Computed values

| formula | system | theory | remark | EA (Arrhenius) for volatile product desorption at 250 °C [eV] | log10 of the first-order rate constant for desorption of the gaseous product in s⁻¹ at 250 °C |
|---|---|---|---|---|---|
| amorphous Al₂O₃ with 7.2 OH/nm² | reaction O-H* + B2H6 → O-B2H5* + H2, surface cell area 1.11 nm², p = 10 Pa | transition-state theory on HSE06-D3(BJ)//r2SCAN+rVV10 | not checked against measurements; one patch of a glass that a learned potential made; other bonds change too; the slab has a lower form | 0.03 | 12.8 |
| methyl-functionalized amorphous SiO₂ (model of SiOCH) with 2.8 Si-CH₃/nm² and 1.4 OH/nm² | reaction O-H* + SnCl4 → O-SnCl3* + HCl, surface cell area 1.45 nm², p = 10 Pa | transition-state theory on HSE06-D3(BJ)//r2SCAN+rVV10 | not checked against measurements; one patch of a glass that a learned potential made; the slab may have a lower form | 0.26 | 11.9 |
| amorphous Si₃N₄ functionalized with fluorine at 4.3 atoms/nm² and NH at 4.3 groups/nm² | reaction Mo(CO)6 → Mo(CO)5* + CO, surface cell area 1.16 nm², p = 10 Pa | transition-state theory on optB88-vdW//r2SCAN+rVV10 | not checked against measurements; its edge-sharing tetrahedra may be unusually reactive; one patch of a glass that a learned potential made; the slab has a lower form | 0.21 | 12.4 |